Computed values

formula  symmetry  theory  V/N [Å3/atom]
SrYAl4  F-43m  DFT (LDA)  20.6
Nb2MoRu4Ag  P4/mmm  DFT (LDA)  14.8